First-principles data

| Formula | Space group | Case | Method | Remark | Result |
|---|---|---|---|---|---|
| zinc-blende BP | - | O_{P} center, charge state -1, off-center O, free-carrier scattering neglected, defect concentration 1×10²⁰ cm⁻³ | PBEsol (partly with r2SCAN force constants) + T-matrix and Boltzmann transport | the same calculation in r2SCAN missed its lab check on dopants that give free carriers; from a small supercell, whose images affect the defect strongly | relative decrease in lattice thermal conductivity κL at 300 K 70 %; 1/κ_defective − 1/κ_pristine at 300 K 4.8 m K/kW |
| reactant-side complex (gas-phase ligand exchange, Al(CH₃)₂Cl + SiH₂Cl₂ → Al(CH₃)Cl₂ + SiH₂ClCH₃) | - | singlet spin state | ωB97X-D3(BJ) | - | Si-C bond distance (bond that forms during the reaction) 4.14 Å; bond order (Mayer) of the Si–C bond formed on going from reactants to products 0.00 |
| the gas-phase ion-pair formation e⁻ + InCl(OH)2 → In(OH)2⁺ + Cl⁻ + e⁻ | - | - | r2SCAN-D4//ωB97X-D3(BJ) | not checked against measurements | 0 K thermochemical threshold energy 7.91 eV |
| reaction AlH(Cp)* → AlH* + (Cp)* on Al-terminated θ-CuAl2(001) | - | - | rev-vdW-DF2 | - | length of the breaking Al-C bond in the transition state 2.65 Å; imaginary frequency of the transition state (magnitude, rigid slab) 25 cm-1; net charge on the adsorbate at the saddle point (Bader partitioning) -0.72 e; ΔE_ZPE‡ for the forward reaction -0.06 eV |
| formation of [Ga(H₂P₂O₇)(H₂O)₄]⁺ from [Ga(H₂O)₆]³⁺ and H₂P₂O₇²⁻ in aqueous solution with release of 2 H₂O | - | ligand, in any protonation state: pyrophosphate | ωB97M-V/SMD//B3LYP-D4 with no outer waters | this method missed its lab check; the method's mean absolute error on like measurements is 8.1 log units | common logarithm of the equilibrium binding constant at 25 °C 20.6; standard reaction free energy ΔG° at 25 °C -117.7 kJ mol⁻¹ |
| gas-phase dissociative ionization e⁻ + BCl2(OPh) → BCl2⁺ + OPh + 2 e⁻ | - | - | ωB97M-V//ωB97X-D3(BJ) | not checked against measurements | 0 K thermochemical threshold energy 12.20 eV |
| lone titanium atom on a free-standing one-layer GaSe membrane with one missing Se atom in the top face | - | landing site when arriving from above | r2SCAN+rVV10 | this method missed its lab check | height relative to the layer mid-plane (negative below) 2.79 Å |
| non-crystalline In₂O₃ | - | defect-free | r2SCAN with semicore states | such values missed their lab check, which had only other elements; a learned potential made the glass | ¹¹⁵In C_Q magnitude averaged over sites and over 4 quenched models 212 MHz; site-averaged absolute QCC (C_Q) of In-115, minimum among 4 quenched structures 204 MHz; ¹¹⁵In ⟨abs(C_Q)⟩ (max over 4 quenched cells) 216 MHz; scatter (1σ) of the mean size of the quadrupole coupling C_Q of ¹¹⁵In (over 4 quenched samples) 5 MHz |
| Co(tmeda)Cl2 adsorbed on Co/Si-terminated CoSi(100) | - | tmeda: tetramethylethylenediamine | rev-vdW-DF2 | this method missed its lab check | energy of adsorption (negative = exothermic) -3.72 eV; formation energy w.r.t. Co(s) + CH₄(g) + NH₃(g) + HCl(g) + H₂(g) 1.43 eV |
| phosphorus–oxygen bond rupture in a cluster model of P2O5–SiO2 glass, PO(OH)₂-OPO(OH)₂, on reaction with the OH⁻ anion in aqueous media | - | microsolvated by 3 additional H2O, c(etchant) = 1 mol/L, dissociative path | ωB97M-V/C-PCM//B3LYP-D4 | this method missed its lab check | activation free energy at 25 °C (largest rise from the reactants or any earlier minimum) 103.6 kJ mol⁻¹; log10(k_Eyring/s⁻¹) per bond at 25 °C with 1 mol/L etchant -5.4 |
| InGaZnO4 | P2/m | vacancy of In, with its cations ordered, on the In site with 6 O neighbours at a mean 2.19 Å, net spin 1 μB at charge -2 and 0 μB at charge -3 | DD-r2SCAN | such barriers missed their lab check, and real ones can be far lower | classical barrier for electron capture at charge state -2 (configuration-coordinate diagram) 0.07 eV; ΔEb for e⁻ capture (Marcus), initial charge state -2 0.10 eV; non-radiative hole-capture barrier by Marcus theory, starting from charge state -3 0.17 eV |
| amorphous In-Zn oxide (In:Zn = 1:5) | - | Zn atom (neighbours O at 1.95, 2.01, 2.03 and 2.15 Å; nearest metal Zn at 2.79 Å; 3.93 Å from the defect) at interstitial H (charge 0; as H on metal; nearest metals Zn at 1.7 Å, Zn at 1.7 Å, Zn at 2.4 Å, Zn at 2.7 Å and Zn at 2.8 Å) | r²SCAN | a learned potential made the glass; the isotropic part lacks core polarization; this form is never the stable one in HSE06 | isotropic value of the ⁶⁷Zn hyperfine A tensor -7.7 MHz; principal value of A(⁶⁷Zn) with the smallest magnitude -6.0 MHz; principal ⁶⁷Zn HFCC (middle in magnitude) -7.8 MHz; ⁶⁷Zn hyperfine tensor eigenvalue of greatest magnitude -9.4 MHz |
| zinc-blende InP | - | Si_{In} center, defect charge +1, carrier-phonon scattering not included | r2SCAN + T-matrix and Boltzmann transport | this method missed its lab check on dopants that give free carriers; the defect's scattering is probably a little low | lattice contribution to the thermal conductivity at 300 K with 1 × 10¹⁷ defects per cm³ 64.1 W m⁻¹ K⁻¹; lattice thermal conductivity at 300 K for a defect concentration of 1 × 10¹⁸ cm⁻³ 62.9 W m⁻¹ K⁻¹; κ_lat(300 K) at a defect concentration of 1×10¹⁹ cm⁻³ 54.6 W m⁻¹ K⁻¹; κL at 300 K with 1 × 10²⁰ defects/cm³ 30.4 W m⁻¹ K⁻¹; phonon heat conductivity for 1 × 10²¹ defects per cubic centimeter at 300 K 12.3 W m⁻¹ K⁻¹ |
| copper adatom on tungsten (110) | - | - | PBEsol | the same calculation in r2SCAN+rVV10 missed its lab check on barriers | adatom migration barrier for hopping in the most favorable direction 0.328 eV |
| SiI₄ on an a-HfO₂ surface with an OH density of 6.7 nm⁻² | - | coverage 0.84 per nm², reacted: split into SiI3 (on O) and I (on Hf), 1 I-Si bond opened | rev-vdW-DF2//r2SCAN+rVV10 | not checked against measurements; one small patch, and a learned potential made the glass; other products may be lower | adsorption energy of the reacted state relative to the gas-phase molecule (negative if exothermic) -1.95 eV |
| the gas-phase dissociation SiFBr2I → SiFBrI + Br | - | - | r2SCAN-D4//ωB97X-D3(BJ) | not checked against measurements | bond strength (BDE, 0 K) 3.77 eV |